First-principles data

HSE06 + spin-orbit coupling gives Hg0.125Zn0.875S0.1875Se0.8125/GaAs on GaAs(110) (remark: this method failed a lab check: barrier for electrons) an electron barrier from the first layer into the second of 0.191 eV.
r2SCAN+rVV10 predicts that LaZn(100) on AgYTe2(001) has a shortest distance across of 3.25 Å and an interface dipole of -0.81 eV.
r2SCAN+rVV10 with HSE06 band edges predicts that Fm-3m Cs2PtCl6(110) on F-43m InAs(110) has a valence offset (film less substrate) of -2.10 eV and a conduction offset (film less substrate) of 0.76 eV.
r²SCAN gives a crystalline Au gate on a-HfO2, interfacial oxygen 4.5 nm⁻² (remark: a learned potential made the glass) a work function of the parted electrode of 6.493 eV and a unrelaxed work of separation of 2.307 J/m².
r2SCAN+rVV10 predicts that ferroelectric orthorhombic HfO2(100) on α-W(100) (remark: an idealized interface; this method failed its lab check) has an inverse interface capacitance with frozen ions of -1.3 m²/F and an added equivalent oxide thickness with frozen ions of -0.4 Å.
r2SCAN+rVV10 predicts that Im-3m Na(100) on Fm-3m ScN(100) (remark: this method failed a lab check: work of separation) has a work of separation of 0.44 J/m².
r2SCAN+rVV10 gives RhTe(10-11) on InSe(0001) (P-6m2) a shortest distance across of 3.09 Å and an interface dipole of 0.14 eV.
r2SCAN+rVV10 with HSE06 band edges gives the CdZnTe2(100) [zincblende (110)]/HgCdTe2(100) [zincblende (110)] interface, coincidence cell 3 (remark: not checked against measurements) a valence offset (film less substrate) of -0.14 eV and a conduction offset (film less substrate) of 0.96 eV.
r2SCAN+rVV10 with HSE06 band edges predicts that the CuBS2(103)/SrMg2Bi2(10-11) interface has a valence offset (film less substrate) of -1.85 eV and a conduction offset (film less substrate) of 0.32 eV.
r2SCAN+rVV10 predicts that I4/mmm TiAl3(101) on Pnma P2O5(100) has a shortest distance across of 2.10 Å and an interface dipole of 0.67 eV.
r²SCAN predicts that a largely disordered Ti3Cd gate on a-ZrO2, interfacial oxygen 4.5 nm⁻² (remark: a learned potential made the glass) has a work function of the parted electrode of 3.701 eV.
r2SCAN+rVV10 predicts that a film of Sb(0001) on PdSi(011) has a work of separation of 0.95 J/m², a contact angle of 0 degrees and a spacing of 2.15 Å.
r2SCAN+rVV10 with HSE06 band edges predicts that 1L-MoTe2 contacted by Ni(100) (remark: this method failed a lab check: a barrier's change between two contacts, against spectra) has an electron barrier of 0.688 eV and a hole barrier of 0.688 eV.
HSE06 + spin-orbit coupling predicts that In0.875Al0.125As/In0.625Ga0.375As on In0.9375Ga0.0625As(001) has an electron barrier from the first layer into the second of -0.119 eV, a hole barrier from the first layer into the second of -0.131 eV, a calculated first layer's gap of 0.530 eV and a calculated second layer's gap of 0.279 eV.
r²SCAN predicts that ScP on AlN(0001) has an interface energy of 2.05 J/m².
r²SCAN predicts that a Be4B/ZnO(10-10) Schottky contact has an interface energy of -1.93 J/m².